First-principles data

compound & case & method & remark & TS energy vs. gas-phase reactant [eV] \\
\hline
reaction Mo((CH3)3CN)2(N(CH3)2)2* → Mo((CH3)3CN)2(CH3NCH2)(N(CH3)2)* + H* on Mo(110) precovered with 9.1 NH per nm² & lateral cell area: 1.75 nm² & RPBE//rev-vdW-DF2 & the layer rearranges into a higher form than its reference, and a lower one may exist & 4.98 \\
reaction Cu(dmap)2* → Cu(dmap)* + dmap* on Al-terminated θ-CuAl2(001) precovered with 3.8 CH3 per nm² & 1.83 nm² cell, dmap: 1-dimethylamino-2-propoxide & rev-vdW-DF2 & this method missed its lab check on clean surfaces' barriers; the saddle has no imaginary mode on a rigid slab; the surface itself rearranges; the layer rearranges into a higher form than its reference, and a lower one may exist; the search may have missed a lower arrangement of the layer & -4.54 \\
reaction chd* → cyclo[CH2CHCHCHCHCH]* + H* on Ir(111) precovered with 11.6 F per nm² & 1.03 nm² cell, chd: 1,3-cyclohexadiene & r2SCAN+rVV10//rev-vdW-DF2 & the same calculation in rev-vdW-DF2 missed its lab check on clean surfaces' barriers; any barrier to entering the layer is left out & -3.42 \\
Zn(C$_2$H$_5$)Cl(ads) → ZnCl(ads) + C$_2$H$_5$(ads) on Rh(111) & - & r2SCAN+rVV10//rev-vdW-DF2 & the same calculation in rev-vdW-DF2 missed its lab check; only an estimate, as no saddle converged; the slab's lower magnetic state isn't used; a reactant or product has no intact minimum & -1.91 \\
reaction Ru(PhEt)(chd)* → Ru(cyclo[CH2CHCHCHCHCH])(PhEt)* + H* on Ru(0001) precovered with 1.3 PhEt per nm² & 1.59 nm² cell, PhEt: ethylbenzene, chd: 1,3-cyclohexadiene & optB88-vdW//rev-vdW-DF2 & the same calculation in rev-vdW-DF2 missed its lab check on clean surfaces' barriers; any barrier to entering the layer is left out & -0.71 \\
CO$_2$(ads) → CO(ads) + O(ads) on Si-terminated Mo$_3$Si(110) & - & RPBE//rev-vdW-DF2 & - & 0.56 \\
AlH$_2$Cl* → AlH$_2$* + Cl* on Al/Ir-terminated IrAl(110) & - & RPBE//rev-vdW-DF2 & - & -2.02 \\
the reaction SiH3I* → SiH3* + I* on Si-terminated C54-TiSi2(111) & - & r2SCAN+rVV10//rev-vdW-DF2 & the same calculation in rev-vdW-DF2 missed its lab check; it probably has a faster way to split & -0.04 \\
scission of PF$_3$* into PF$_2$* and F* on the (011) face of PtSi terminated by Si (axes b < a < c) & - & RPBE//rev-vdW-DF2 & - & 0.84 \\
SiI$_3$N(C(CH$_3$)(NCH(CH$_3$)$_2$))(CH(CH$_3$)$_2$)* → iPr-amd* + SiI$_3$* on the Ni-terminated δ-Ni$_2$Si(100) surface (axes b < a < c) & iPr-amd: N,N'-diisopropylacetamidinate & RPBE//rev-vdW-DF2 & the path may rise further; only an estimate, as no saddle converged; further bonds break past the saddle & 0.61 \\
the reaction CH3CCH* → CH2CCH* + H* on Al-terminated RuAl(100) & - & optB88-vdW//rev-vdW-DF2 & the same calculation in rev-vdW-DF2 missed its lab check & -0.23 \\
SiH(CH$_3$)$_3$(ads) → SiH(CH$_3$)$_2$(ads) + CH$_3$(ads) on W(110) & - & optB88-vdW//rev-vdW-DF2 & the same calculation in rev-vdW-DF2 missed its lab check; the path may rise further; it probably has a faster way to split; only an estimate, as no saddle converged; a reactant or product has no intact minimum & -0.97 \\
reaction Si3H8* → SiH3SiHSiH3* + H* on Ru/Si-terminated CsCl-type RuSi(110) precovered with 1.2 dmbd per nm² & 1.7 nm² cell, dmbd: 2,3-dimethylbutadiene & RPBE//rev-vdW-DF2 & the surface itself rearranges & -1.20 \\
H transfer to the surface (Si$_3$H$_8$* → SiH$_3$SiHSiH$_3$* + H*) on the Si-terminated (112) slab of tetragonal MoSi$_2$ with a preadsorbed O layer of 12.1 atoms nm⁻² & lateral cell area: 1.24 nm² & RPBE//rev-vdW-DF2 & the layer has a lower arrangement that the search missed; the surface itself rearranges; may include a further rebuilding of the surface & 1.42 \\
reaction Ni(acac)2* → Ni(CH3C(O)CC(CH3)O)(acac)* + H* on Al/Ni-terminated NiAl(110) precovered with 12.2 Al per nm² & 1.64 nm² cell, acac: acetylacetonate & RPBE//rev-vdW-DF2 & - & 1.43 \\
the reaction SiCl3N(C(CH3)(NCH3))(CH3)* → Me-amd* + SiCl3* on Co/Si-terminated CoSi(100) & Me-amd: N,N'-dimethylacetamidinate & optB88-vdW//rev-vdW-DF2 & the same calculation in rev-vdW-DF2 missed its lab check; DFT didn't follow the whole path & -1.13 \\